{"compound": "Cu at the Σ3 (112)[11̄0] symmetric tilt grain boundary of bcc W", "system": "one segregated atom for every 0.74 nm² of boundary", "method": "RPBE", "remark": "the same calculation in r2SCAN missed its lab check", "minimum segregation energy over all sites, relative to a substitutional site in bulk W (negative if bound) [eV]": -0.37}
{"compound": "amorphous multicomponent oxide with In, Ga and Zn cations in a mole ratio of 1:4:1", "system": "Zn atom (bonded to 4 O; to 5 O without the defect; 3.80 Å from the defect) at an O vacancy with one H 2.6 Å away (charge -1; as H on metal; the missing O was bonded to 1 In and 2 Ga; the metals nearest to the vacant site are Ga at 1.4 Å, In at 1.9 Å, Ga at 2.1 Å, Zn at 3.1 Å and Ga at 3.4 Å)", "method": "LAK on r2SCAN geometries", "remark": "such values missed their lab check; a learned potential made the glass; metals trap two of the electrons, and in HSE06 such forms are almost never as stable as charge +1", "⁶⁷Zn NQCC (C_Q) [MHz]": -18.0}
{"compound": "initially bare monoclinic ZrO2(-111), after adsorbing 10.5 HBr per nm²", "system": "1.33 nm² cell", "method": "r2SCAN+rVV10", "remark": "a rebuilt layer, which a real surface needn't reach; from a provisional projection", "mean Br-Zr ICOHP for added bromine bonded to 1 Zr [eV]": -3.11, "mean Br-Zr bond order (ICOBI) for added Br bonded to 1 Zr": 0.58}
{"compound": "clean NiAl(110) surface", "system": "C atom (bonded to 3 H and N; one of 8 alike) of intact adsorbed Zr(NMe2)4, areal coverage of 1.08 per square nanometer", "method": "PBEsol ΔSCF on r2SCAN+rVV10 geometries", "remark": "not checked against measurements", "core-level C 1s binding-energy shift (relative to C bonded to 3 H and N in gaseous Zr(NMe2)4, a mean over 8 such atoms, after adding the adsorbate-free surface's work function) [eV]": -0.76}
{"compound": "N interstitial near the SiO₂/Si₃N₄ interface", "system": "1.2 Å from interface 1 in a-SiO₂, bonded to 1 N for q = +3 and to 3 Si for q = -3", "method": "HSE06", "remark": "one site in one model; includes a wider rearrangement of the stack; the defect moves or rebonds away from this site; not converged with the cell's size; its depth differs with its charge; this method missed its lab check", "effective correlation energy U_eff at charge state -2 [eV]": -1.86}
{"compound": "carborundum", "space_group": "P6₃mc", "system": "Ta substituting for Si at an a-type threading edge dislocation (TED), 4H crystal, dislocation running along [0001], b = 1/3⟨11-20⟩, plane of glide (11̄00), energetically preferred core of those found, line coverage of one defect per 10.1 Å", "method": "HSE06 on r2SCAN geometries", "remark": "not checked against measurements", "thermodynamically stable defect charge state at the core, midgap Fermi level [e]": 0.00, "equilibrium charge state q in the bulk for EF = E_VBM + Eg/2 [e]": 1, "(+1/0) transition level above the bulk valence band maximum for the defect at the dislocation core [eV]": 1.21, "(0/-1) transition level above the bulk valence band maximum for the defect at the dislocation core [eV]": 1.77, "charge transition level ε(+1/0) in the bulk, relative to the VBM [eV]": 2.50}
{"compound": "vanadium aluminium carbide", "space_group": "P6₃/mmc", "system": "migration of the nitrogen interstitial, transition state (highest barrier) for 3D diffusion, N surrounded by 6 V, host C off its lattice positions", "method": "r2SCAN", "nearest N–V separation [Å]": 1.95, "off-centre distance of nitrogen from the closest ideal carbon site (vacated) [Å]": 0.07}
{"compound": "oxygen vacancy (V_O) in the vicinity of the HfSiO₄/Si(001) interface", "system": "2.7 Å into the amorphous HfSiO4 from interface 1, the upper (001) face of Si against HfSiO4, total charge +1, reaction: H in the O vacancy → the vacancy + H on a nearby anion", "method": "HISS", "remark": "one path at one site in one model; not checked against measurements", "activation energy of the forward reaction [eV]": 1.91}
{"compound": "the gas-phase protolysis Hf(NH2)3Cl + NH3 → Hf(NH2)4 + HCl", "method": "collision-limit rate theory on ωB97M-V//ωB97X-D3(BJ)", "remark": "this method missed its lab check on rates; no saddle was found, and the real rate may be far lower", "log10 rate constant (upper bound, cm3 molecule-1 s-1, 100 °C, high-P limit)": -24.3, "log10 rate constant (upper bound, cm3 molecule-1 s-1, 200 °C, high-P limit)": -21.1, "log10 rate constant (upper bound, cm3 molecule-1 s-1, 300 °C, high-P limit)": -18.9, "log10 rate constant (upper bound, cm3 molecule-1 s-1, 400 °C, high-P limit)": -17.3}
{"compound": "AlSb", "space_group": "F-43m", "system": "Ge on Al's site, charge -1, Ge relaxed off the site, like an interstitial beside a vacancy, no free-carrier scattering, 1e20 defects/cm³, 300 K, relaxation-time approximation", "method": "r2SCAN + T-matrix and Boltzmann transport", "remark": "this method missed its lab check on dopants that give free carriers; the defect's scattering is probably a little low", "phonon frequency f_50 at 50% of the accumulated κph [THz]": 0.91, "phonon mean free path at 50% cumulative thermal conductivity [nm]": 500}
{"compound": "gaseous CF3COOH", "system": "name: trifluoroacetic acid", "method": "G0W0@ωB97X-D3(BJ)//ωB97X-D3(BJ)", "binding energy of occupied level 7, counted from the highest, with levels of like energy grouped [eV]": 17.5, "binding energy of occupied level 8, counted from the highest, with levels of like energy grouped [eV]": 17.5, "binding energy of occupied level 9, counted from the highest, with levels of like energy grouped [eV]": 18.1}
{"compound": "amorphous In-Zn oxide (In:Zn = 5:1)", "system": "In atom (with a share of the trapped electrons; neighbours O at 2.14, 2.21, 2.22 and 2.32 Å; nearest metal In at 2.85 Å; 2.85 Å from the defect) at interstitial H (charge -1; as a hydroxyl; nearest metals Zn at 2.5 Å, In at 2.6 Å, In at 2.9 Å, In at 2.9 Å and In at 3.0 Å)", "method": "r2SCAN", "remark": "such values missed their lab check, which had only other elements; a learned potential made the glass; it may ionize in a larger cell; metals trap two of the electrons, and in HSE06 such forms are almost never as stable as charge +1", "¹¹⁵In NMR quadrupolar coupling parameter C_Q [MHz]": -194, "ηQ": 0.60}
{"compound": "wurtzite gallium mononitride", "system": "interstitial fluorine neighboring calcium replacing gallium (Fᵢ–Ca_Ga), charge -1, spin 1/2, about C1 symmetry, nucleus: N with 3 Ga at 1.89 to 2.04 Å and 1 Ca at 2.40 Å, with the most spin", "method": "HSE06", "¹⁴N A-tensor eigenvalue of smallest magnitude [MHz]": -10.6, "intermediate-magnitude principal value of the ¹⁴N hyperfine tensor [MHz]": -10.8, "largest-magnitude principal value of the ¹⁴N hyperfine tensor [MHz]": 101, "core-polarization correction to the ¹⁴N Fermi-contact hyperfine coupling [MHz]": -38.1}
{"compound": "Ir-substituting Ni at the [001] symmetric tilt Σ5 (310) grain boundary in CsCl-type IrAl", "system": "one segregated atom for every 0.85 nm² of boundary", "method": "r2SCAN", "remark": "not checked against measurements", "Rice-Wang strengthening energy per solute atom (positive = strengthening, negative = embrittling), solute left at its as-cleaved site [eV]": -0.01, "W_sep(segregated) − W_sep(clean), as-cleaved solute position [J/m2]": 0.00, "E_seg^FS (substitutional in bulk IrAl → as-cleaved surface site, negative = bound) [eV]": -0.26}
{"compound": "a-Y₂Si₂O₇", "system": "one Ne atom, energetically preferred site in one glass model, centered 2.56 Å from the nearest atom of the unperturbed network, closest approach Ne–O at 2.60 Å", "method": "rev-vdW-DF2 on r2SCAN+rVV10 geometries", "remark": "not checked against measurements; a learned potential made the glass", "insertion energy (from the gas phase, negative when bound) [eV]": 0.13}
{"compound": "amorphous Ga₂O₃", "system": "O atom (bonded to 3 Ga at 1.83 to 2.01 Å) (the lower in coupling of 2 such), pristine, quenched model 8", "method": "HSE06 on r2SCAN geometries", "remark": "such values missed their lab check; a learned potential made the glass", "nuclear quadrupole coupling constant C_Q of ¹⁷O [MHz]": 4.78}